Formula & Space group & System & Theory & Remark & Result \\
\hline
gaseous Cr(OH)⁺ & - & quintet, cation of: hydroxochromium & ωB97X-D3(BJ) & - & zero-point energy 0.328 eV \\
the aqueous equilibrium [Co(H2O)6]²⁺ + C3H3NS ⇌ [Co(C3H3NS)(H2O)5]²⁺ + H2O & - & ligand, in any protonation state: thiazole & PBE0-D3(BJ)/SMD//B3LYP-D4 with no outer waters & the same calculation in ωB97M-V/SMD missed its lab check; the method's mean absolute error on like measurements is 8.8 log units & log10 of the binding constant at 25 °C 1.6 \\
CZr & Fm-3m, #225 & vacancy-mediated Cu diffusion, Zr-site substitutional–vacancy pair, vacancy also on the Zr site & PBEsol on r2SCAN geometries & not checked against measurements & solute-vacancy binding energy (positive if they attract) 3.97 eV \\
rutile TiO2 with 2 La for Ti and 1 O vacancy in 8 formula units & - & lowest arrangement found, (110) film clamped to the lattice of SnO2, space group P1, the ideal rutile cell's axes a ≤ b & DFT-PBEsol & the same calculation in r2SCAN+rVV10 missed its lab check; the rutile cell is probably only metastable; the rutile cell is partly reconstructed; functionals disagree on how polar it is; for one orientation of the dopants; r2SCAN+rVV10 missed a lab check of how strain shifts anatase's soft mode; undoped rutile TiO2 comes out much too soft & soft-mode frequency along a 151 cm-1; soft-mode frequency along b 141 cm-1; soft-mode frequency along c 67 cm-1; soft-mode share of the ionic permittivity along a 0.11; soft-mode share of the ionic permittivity along b 0.08; soft-mode share of the ionic permittivity along c 0.11 \\
single K atom inserted into an amorphous SiN:H network with 20 at.% H & - & q = +1 e, averaged over the simulation cells & DFT-r2SCAN & not checked against measurements; the glass is a bond-switching model; the guest binds to a flaw of the glass in some cells & barrier to migrate 10 Å from its lowest site 2.01 eV \\
Ni at the Σ7 (321)[-111] symmetric tilt grain boundary in bcc W & - & substituting for W, 2.66 solute atoms per nm² & DFT-r2SCAN & the solute changed the boundary's structure & shortest Ni-W distance 2.44 Å; Bader charge of the Ni solute -0.57 e; expansion normal to the boundary, relative to the clean one -0.22 Å \\
Ir & Fm-3m, #225 & free-standing (111) slab, 1.78 nm thick,, 8 layers of atoms, upper face decorated with ordered hydrogen adatoms at an areal density of 7.8 nm⁻² & PBEsol on rescaled r2SCAN geometries & - & density of states at the Fermi level (per atom of the conductor) 0.858 states/(eV atom) \\
terminal O atom attached to only one Hf near the a-HfO2/monolayer WSe2 heterointerface & - & 1.3 Å into the amorphous HfO2 from interface 1, Fermi level at the VBM of monolayer WSe2, against H2 molecules & HSE06+D3(BJ) & one site in one model; not checked against measurements & formation energy from the H-passivated site (charge +1) 2.81 eV; formation energy from the H-passivated site (charge 0) 3.15 eV; formation energy from the H-passivated site (charge -1) 3.11 eV \\
gas-phase reaction AlCl2(OtBu) → AlCl2(OH) + Me2C=CH2 & - & - & r2SCAN-D4//PBE0-D3(BJ) & not checked against measurements & reaction enthalpy at 298 K 63.0 kJ/mol \\
one Cu atom on a free-standing 1H-WSe2 monolayer with a top-bottom Se vacancy pair at the closest possible separation & - & initial adsorption site, periodic layer of 79 atoms per supercell & HSE06+rVV10 on r2SCAN+rVV10 geometries & - & highest filled level relative to the vacuum (on the atom's side) -4.79 eV; lowest empty level relative to the vacuum (on the atom's side) -3.94 eV \\
Al3Hf & I4/mmm, #139 & off-center substitutional O at the Al site, Al 4d site, D0_22 structure & PBEsol + defect scattering theory & not checked against measurements; another form has nearly the same energy & residual resistivity in the dilute limit (averaged over directions) 42.5 μΩ cm per at.% \\
non-crystalline In–Ga–Zn oxide with [In]:[Ga]:[Zn] = 1:1:4 & - & O atom (bonded to 1 In and 3 Zn; 3.92 Å from the defect) at an O vacancy holding two H (charge +2; as one H on metal and a hydroxyl; the missing O was bonded to 4 Zn; nearest metals Zn at 2.0 Å, Zn at 2.3 Å, Zn at 2.3 Å, Zn at 2.3 Å and Zn at 3.5 Å) & DFT-r2SCAN & not checked against measurements; a learned potential made the glass; without the cell's charged background, about 0.2 eV higher per unit of positive charge; with the core hole its sign may differ & initial-state O 1s binding-energy shift (relative to its element's mean in the defect-free film) -0.21 eV; initial-state O 1s binding-energy shift (relative to the same atom without the defect) -0.07 eV \\